DFT results

Formula & Symmetry & Method & Result \\
\hline
MnV4O12 & C2 & r²SCAN+U & elastic constant C$_{11}$ 113 GPa; elastic constant C$_{12}$ 47.4 GPa; elastic constant C$_{13}$ 34.2 GPa; elastic constant C$_{22}$ 68.0 GPa; elastic constant C$_{23}$ 35.3 GPa; elastic constant C$_{33}$ 107 GPa \\
La4AsP2Te & P2/m & r²SCAN+rVV10 & elastic constant C$_{11}$ 125 GPa; elastic constant C$_{12}$ 38.5 GPa; elastic constant C$_{13}$ 53.3 GPa; elastic constant C$_{22}$ 127 GPa; elastic constant C$_{23}$ 53.4 GPa; elastic constant C$_{33}$ 112 GPa \\
barium arsenide & P$\bar{3}$m1 & r²SCAN+rVV10 & elastic constant C$_{11}$ 58.2 GPa; elastic constant C$_{12}$ 31.4 GPa; elastic constant C$_{13}$ 22.6 GPa; elastic constant C$_{33}$ 42.7 GPa; elastic constant C$_{44}$ 20.4 GPa; elastic constant C$_{14}$ -5.5 GPa \\
cubic RuNiBa$_{2}$O$_{6}$ & No. 225 & r²SCAN+U & elastic constant C$_{11}$ 212 GPa; elastic constant C$_{12}$ 108 GPa; elastic constant C$_{44}$ 87.0 GPa \\
C16H10Cl4O6Zn & P-1 & r²SCAN+rVV10 & elastic constant C$_{24}$ -2.9 GPa; elastic constant C$_{25}$ -2.0 GPa; elastic constant C$_{26}$ -2.6 GPa; elastic constant C$_{34}$ -2.7 GPa; elastic constant C$_{35}$ 0.8 GPa; elastic constant C$_{36}$ 1.2 GPa \\
Fe$_{3}$NiP$_{8}$ & P2/m & r2SCAN & elastic constant C$_{11}$ 399 GPa; elastic constant C$_{12}$ 138 GPa; elastic constant C$_{13}$ 72.3 GPa; elastic constant C$_{22}$ 242 GPa; elastic constant C$_{23}$ 45.0 GPa; elastic constant C$_{33}$ 453 GPa \\
Ir2Ga3 & P-3m1 & r2SCAN & elastic constant C$_{11}$ 268 GPa; elastic constant C$_{12}$ 140 GPa; elastic constant C$_{13}$ 140 GPa; elastic constant C$_{33}$ 320 GPa; elastic constant C$_{44}$ 45.8 GPa; elastic constant C$_{14}$ -13.8 GPa \\
Cs$_{2}$AgZn(SCN)$_{5}$ & Pmn2$_{1}$ & r2SCAN & elastic constant C$_{44}$ 6.7 GPa; elastic constant C$_{55}$ 4.7 GPa; elastic constant C$_{66}$ 6.4 GPa \\
Li$_{7}$P$_{3}$S$_{11}$ & P$\bar{1}$ & r2SCAN & elastic constant C$_{11}$ 36.6 GPa; elastic constant C$_{12}$ 18.5 GPa; elastic constant C$_{13}$ 19.4 GPa; elastic constant C$_{22}$ 30.1 GPa; elastic constant C$_{23}$ 19.4 GPa; elastic constant C$_{33}$ 50.8 GPa \\
ScWMo & Imma & r2SCAN & elastic constant C$_{44}$ 70.6 GPa; elastic constant C$_{55}$ 67.9 GPa; elastic constant C$_{66}$ 51.0 GPa \\
C12H16Cl2N2Si & P-1 & r²SCAN+rVV10 & elastic constant C$_{45}$ -1.8 GPa; elastic constant C$_{46}$ -2.4 GPa; elastic constant C$_{56}$ 2.5 GPa \\
Ti3Ir2CuGa2Al & Amm2 & r2SCAN & elastic constant C$_{11}$ 273 GPa; elastic constant C$_{12}$ 111 GPa; elastic constant C$_{13}$ 123 GPa; elastic constant C$_{22}$ 318 GPa; elastic constant C$_{23}$ 123 GPa; elastic constant C$_{33}$ 304 GPa \\
CaFeO(AsO$_{4}$) & P2$_{1}$2$_{1}$2$_{1}$ & r²SCAN+U & elastic constant C$_{44}$ 48.6 GPa; elastic constant C$_{55}$ 46.4 GPa; elastic constant C$_{66}$ 39.9 GPa \\
LaNiSb & P6$_{3}$/mmc & r2SCAN & elastic constant C$_{11}$ 144 GPa; elastic constant C$_{12}$ 91.9 GPa; elastic constant C$_{13}$ 57.4 GPa; elastic constant C$_{33}$ 108 GPa; elastic constant C$_{44}$ 44.0 GPa \\
FePd$_{5}$As & P4/mmm & r2SCAN & elastic constant C$_{11}$ 238 GPa; elastic constant C$_{12}$ 145 GPa; elastic constant C$_{13}$ 135 GPa; elastic constant C$_{33}$ 241 GPa; elastic constant C$_{44}$ 78.2 GPa; elastic constant C$_{66}$ 87.9 GPa \\
KCdB$_{3}$O$_{6}$ & C2/c & r2SCAN & elastic constant C$_{11}$ 93.6 GPa; elastic constant C$_{12}$ 51.1 GPa; elastic constant C$_{13}$ 27.0 GPa; elastic constant C$_{22}$ 98.2 GPa; elastic constant C$_{23}$ 26.7 GPa; elastic constant C$_{33}$ 47.3 GPa \\
CaPdPt$_{2}$O$_{6}$ & Cmmm & r2SCAN & elastic constant C$_{44}$ 38.1 GPa; elastic constant C$_{55}$ 48.7 GPa; elastic constant C$_{66}$ 91.7 GPa \\
C$_{4}$H$_{9}$NOS$_{2}$ & P$\bar{1}$ & r²SCAN+rVV10 & elastic constant C$_{11}$ 27.1 GPa; elastic constant C$_{12}$ 10.4 GPa; elastic constant C$_{13}$ 8.9 GPa; elastic constant C$_{22}$ 22.1 GPa; elastic constant C$_{23}$ 11.9 GPa; elastic constant C$_{33}$ 14.6 GPa \\
Nb$_{6}$VPd & I4/mmm & r2SCAN & elastic constant C$_{11}$ 231 GPa; elastic constant C$_{12}$ 138 GPa; elastic constant C$_{13}$ 139 GPa; elastic constant C$_{33}$ 264 GPa; elastic constant C$_{44}$ 42.6 GPa; elastic constant C$_{66}$ 54.7 GPa \\
Ir$_{4}$SiP & P4/mmm & r2SCAN & elastic constant C$_{11}$ 402 GPa; elastic constant C$_{12}$ 310 GPa; elastic constant C$_{13}$ 155 GPa; elastic constant C$_{33}$ 553 GPa; elastic constant C$_{44}$ 38.6 GPa; elastic constant C$_{66}$ 200 GPa \\
BaMn$_{2}$AsN$_{2}$ & P$\bar{1}$ & r2SCAN & elastic constant C$_{11}$ 143 GPa; elastic constant C$_{12}$ 23.6 GPa; elastic constant C$_{13}$ 19.3 GPa; elastic constant C$_{22}$ 71.9 GPa; elastic constant C$_{23}$ 28.8 GPa; elastic constant C$_{33}$ 69.6 GPa \\
hafnium titanate & P2/c & r2SCAN & elastic constant C$_{46}$ -3.6 GPa \\
SrO & Pm-3m & r2SCAN & elastic constant C$_{11}$ 310 GPa; elastic constant C$_{12}$ -2.3 GPa; elastic constant C$_{44}$ 2.7 GPa \\
K3GeTe3 & C2/c & r²SCAN+rVV10 & elastic constant C$_{44}$ 6.3 GPa; elastic constant C$_{55}$ 12.7 GPa; elastic constant C$_{66}$ 13.0 GPa; elastic constant C$_{15}$ -2.7 GPa; elastic constant C$_{25}$ 2.7 GPa; elastic constant C$_{35}$ -1.5 GPa \\